DFT results

PBEsol+U gives double perovskite Ba2NiMoO6 a magnetic moment of 0.20 μB per atom. BEEF-vdW predicts that Co2Fe2PdPtNi2 [P2/m] has a magnetic moment of 1.39 μB per atom. HSE06 gives MnFeSi [P-62m] a magnetic moment of 1.75 μB per atom. PBEsol gives the (110) MoGeO4 surface [I4_1md] (4.5 Å thick film) a magnetic moment of 0.00 μB per atom. HSE06 predicts that the (100) CoCrAs2 surface [Pmn2_1] (3.5 Å thick film) has a magnetic moment of 1.25 μB per atom. LDA (VWN)+U gives MnPtS4 [P2/m] a magnetic moment of 0.50 μB per atom. LDA predicts that Fe3Pt4In [Pmmm] has a magnetic moment of 1.21 μB per atom. HSE06 predicts that the (110) Co2Pt2Cu surface [Imm2] (4.3 Å thick film) (remark: doubtful: the run may have ended in a false, metastable or unconverged electronic or spin state) has a magnetic moment of 0.97 μB per atom. PBEsol gives the (11-20) NiPt surface [P3m1] (4.0 Å thick film) a magnetic moment of 0.68 μB per atom. TM predicts that a thin (001)-oriented layer of Ni4ZnO5 (roughly 7 Å in thickness, a {110} face of the cubic parent, outermost nickel substituted with cobalt) has a magnetic moment of 0.98 μB per atom. PBEsol predicts that the (11-20) Co3Zn surface [P-6m2] (7.5 Å thick film) has a magnetic moment of 1.19 μB per atom. HSE06 gives the (100) CaNiO3 surface [I4/mcm] (7.6 Å thick film) a magnetic moment of 0.27 μB per atom. PBEsol gives a (001) film of VCuAl (about 8 Å thick, with Mn for the outermost Cu) a magnetic moment of 1.34 μB per atom. PBEsol gives the (11-20) surface of MgCrF6 [P312] (9.6 Å film) a magnetic moment of 0.25 μB per atom. HSE12 predicts that the (11-20) Fe3Ga2 surface [R-3m] (6.1 Å thick film) (remark: doubtful: the cells may be in different spin or electronic states, so their differences needn't come from the stated change) has a magnetic moment of 1.71 μB per atom. HSE06 gives the (010) surface of Ni5Ge [Cmmm] (20.7 Å film) (remark: doubtful: the cells may be in different spin or electronic states, so their differences needn't come from the stated change) a magnetic moment of 0.58 μB per atom.